Calculations on an O atom (neighbours Ga at 1.89 Å (which has 5 O), Zn at 2.11 Å (5 O), In at 2.13 Å (6 O), In at 2.25 Å (6 O)) in InGaZnO4 (amorphous, quench rate = 3 K/ps) (melt-quench model no. 8, without defects) with LAK ΔSCF on r²SCAN geometries (remark: not checked against measurements; a learned potential made the glass) yield an O 1s binding energy relative to the average for oxygen in the defect-free film of 0.21 eV.